Calculated properties

rhombohedral Ba8As3PBr4 [R-3m]
functional: r²SCAN with spin–orbit coupling
r²SCAN energy gap with spin-orbit interaction: 1.35 eV

triclinic C24H32N10O10Zn [P-1]
functional: r²SCAN with spin–orbit coupling
r²SCAN energy gap with spin-orbit interaction: 2.72 eV

KNaPdCl6 [P312]
functional: r²SCAN with spin–orbit coupling
r²SCAN energy gap with spin-orbit interaction: 1.75 eV

Sr3Al2Bi4 [C2/c]
functional: r²SCAN with spin–orbit coupling
r²SCAN energy gap with spin-orbit interaction: 0.14 eV

trigonal CsLuMo2O8 [P-3m1]
functional: r²SCAN with spin–orbit coupling
r²SCAN energy gap with spin-orbit interaction: 4.26 eV

monoclinic Na2Cd(SO4)2·2H2O [P21/c]
functional: r²SCAN with spin–orbit coupling
r²SCAN energy gap with spin-orbit interaction: 4.93 eV

rhombohedral KRhSeS [R3m]
functional: r²SCAN with spin–orbit coupling
r²SCAN energy gap with spin-orbit interaction: 1.16 eV

rhombohedral Li3Mg5PbBi3 [R3m]
functional: r²SCAN with spin–orbit coupling
r²SCAN energy gap with spin-orbit interaction: 0.22 eV

Li2CaNiH8 [P-3m1]
functional: r²SCAN with spin–orbit coupling
r²SCAN energy gap with spin-orbit interaction: 0.13 eV

cubic TaMnCoGa [F-43m]
functional: r²SCAN with spin–orbit coupling
r²SCAN energy gap with spin-orbit interaction: 0.14 eV

C4H7InO5 [Cmcm]
functional: r²SCAN with spin–orbit coupling
r²SCAN energy gap with spin-orbit interaction: 5.16 eV

orthorhombic RbCu2TaTe4 [Ama2]
functional: r²SCAN with spin–orbit coupling
r²SCAN energy gap with spin-orbit interaction: 1.29 eV

hexagonal Sr(SeH)I [P63mc]
functional: r²SCAN with spin–orbit coupling
r²SCAN energy gap with spin-orbit interaction: 3.70 eV

triclinic C26H24N6O4 [P-1]
functional: r²SCAN with spin–orbit coupling
r²SCAN energy gap with spin-orbit interaction: 2.08 eV

Na8OBr3Cl3 [R-3m]
functional: r²SCAN with spin–orbit coupling
r²SCAN energy gap with spin-orbit interaction: 2.95 eV

RbTl2AlF6 [R-3m]
functional: r²SCAN with spin–orbit coupling
r²SCAN energy gap with spin-orbit interaction: 4.84 eV

trigonal MgSnTeO6 [P321]
functional: r²SCAN with spin–orbit coupling
r²SCAN energy gap with spin-orbit interaction: 2.94 eV

orthorhombic BaLaAgTeS2 [Cmcm]
functional: r²SCAN with spin–orbit coupling
r²SCAN energy gap with spin-orbit interaction: 1.48 eV

hexagonal LuAlCO [P63mc]
functional: r²SCAN with spin–orbit coupling
r²SCAN energy gap with spin-orbit interaction: 1.69 eV

triclinic AuSbF6 [P-1]
functional: r²SCAN with spin–orbit coupling
r²SCAN energy gap with spin-orbit interaction: 1.60 eV

orthorhombic potassium sulfate [Pnma]
functional: r²SCAN with spin–orbit coupling
r²SCAN energy gap with spin-orbit interaction: 6.29 eV

tetragonal CaPdF4 [I4/mcm]
functional: r²SCAN with spin–orbit coupling
r²SCAN energy gap with spin-orbit interaction: 1.45 eV

CaAg5SbO6 [P-31c]
functional: r²SCAN with spin–orbit coupling
r²SCAN energy gap with spin-orbit interaction: 0.59 eV

C13H13BrO3S [P-1]
functional: r²SCAN with spin–orbit coupling
r²SCAN energy gap with spin-orbit interaction: 3.52 eV

AgBiTeSe [P63mc]
functional: r²SCAN with spin–orbit coupling
r²SCAN energy gap with spin-orbit interaction: 0.32 eV

monoclinic CuNb3O8 [P21/c]
functional: r²SCAN with spin–orbit coupling
r²SCAN energy gap with spin-orbit interaction: 0.83 eV
experimental value: band gap = 1.3 eV (300 K)

monoclinic Rb2Cu2HfSe4 [C2/m]
functional: r²SCAN with spin–orbit coupling
r²SCAN energy gap with spin-orbit interaction: 0.08 eV

monoclinic Mg(H2PO4)2·2H2O [P21/c]
functional: r²SCAN with spin–orbit coupling
r²SCAN energy gap with spin-orbit interaction: 6.41 eV

La2TiP2N6 [R-3m]
functional: r²SCAN with spin–orbit coupling
r²SCAN energy gap with spin-orbit interaction: 1.15 eV

orthorhombic K2MgHF3 [Immm]
functional: r²SCAN with spin–orbit coupling
r²SCAN energy gap with spin-orbit interaction: 5.49 eV

orthorhombic C4H10ClN [Pnma]
functional: r²SCAN with spin–orbit coupling
r²SCAN energy gap with spin-orbit interaction: 5.73 eV

triclinic C16H9NO2S [P-1]
functional: r²SCAN with spin–orbit coupling
r²SCAN energy gap with spin-orbit interaction: 2.39 eV